La4Bi2AsN2(010) surface (space group No. 12), 4.2 Å slab; r²SCAN+SOC (remark: doubtful: it includes the strain energy of another functional's geometry); surface energy: 0.69 J/m2
Sr2Zn2GeSn(11-20) surface (space group No. 187), 8.9 Å slab; MACE-MPA-0 (machine-learned potential); surface energy: 0.76 J/m2
VTaO4(001) surface (space group No. 14), 10.0 Å slab; PET-OMat-S (machine-learned potential); surface energy: 1.30 J/m2
Ba2Cu4Zn5 (space group C2/m), (100) surface, 15.3 Å film; rev-vdW-DF2 (remark: doubtful: it includes the strain energy of another functional's geometry); surface energy: 1.03 J/m2
L21 TaNi2Al(110) surface, 8.4 Å slab; DFT (PBEsol); surface energy: 2.27 J/m2
BaPdCl4(010) surface (space group No. 60), 6.2 Å slab; hybrid DFT (HSE06); surface energy: 0.17 J/m2
IrNiCuAl(110) surface (space group No. 216), 8.2 Å slab; rVV10 (remark: doubtful: it includes the strain energy of another functional's geometry); surface energy: 1.97 J/m2
ScInAl(11-20) surface (space group No. 187), 7.0 Å slab; PET-OMat-S (machine-learned potential); surface energy: 0.83 J/m2
K2TeSe3(001) surface (space group No. 14), 6.3 Å slab; hybrid DFT (HSE06); surface energy: 0.09 J/m2
Nb2RhAu2(110) surface (space group No. 71), 9.3 Å slab; MS-PBEl (remark: doubtful: it includes the strain energy of another functional's geometry); surface energy: 1.76 J/m2
TbRh2B2C(100) surface (space group No. 139), 5.6 Å slab; DFT (PBEsol); surface energy: 2.22 J/m2
NbCo4Al5(110) surface (space group No. 123), 6.0 Å slab; hybrid DFT (HSE06) (remark: doubtful: it includes the strain energy of another functional's geometry); surface energy: 2.44 J/m2
Ti3FeIr2(110) surface (space group No. 123), 10.3 Å slab; HSE12 (remark: doubtful: it includes the strain energy of another functional's geometry); surface energy: 2.77 J/m2
Sr2NiO3Cl(100) surface (space group No. 129), 3.8 Å slab; DFT (r2SCAN); surface energy: 0.81 J/m2
Mg8Ag2In (space group Imm2), (010) surface, 21.3 Å film; HISS (remark: doubtful: it includes the strain energy of another functional's geometry); surface energy: 0.75 J/m2
Y2Ni2Se (space group R-3m), (10-11) surface, 13.4 Å film; r²SCAN+rVV10 (remark: doubtful: it includes the strain energy of another functional's geometry); surface energy: 1.67 J/m2
Hf4TiZn5 (space group P4/mmm), (110) surface, 6.8 Å film; r²SCAN+SOC (remark: doubtful: it includes the strain energy of another functional's geometry); surface energy: 1.96 J/m2
Ti3Pt2PdZn2Al(010) surface (space group No. 38), 6.4 Å slab; MACE-MPA-0 (machine-learned potential); surface energy: 1.94 J/m2
Ti3W(001) surface (space group No. 63), 6.6 Å slab; PET-OMat-S (machine-learned potential); surface energy: 1.77 J/m2
manganese metatitanate (MnTiO3) (space group No. 62), (100) surface, 10.6 Å slab; PBEsol+U (remark: not the ground state; doubtful: it includes the strain energy of another functional's geometry); surface energy: 1.39 J/m2
Ba3RhC3N3(0001) surface (space group No. 176), 5.7 Å slab; PET-OMat-S (machine-learned potential); surface energy: 0.33 J/m2
FeCo4Al5(110) surface (space group No. 123), 4.0 Å slab; SevenNet-0 (machine-learned potential); surface energy: 2.18 J/m2
BaMn2Ge2(100) surface (space group No. 139), 6.0 Å slab; PET-OMat-S (machine-learned potential); surface energy: 0.90 J/m2
MgLa2Y(100) surface (space group No. 119), 9.9 Å slab; DFT (PBEsol); surface energy: 0.89 J/m2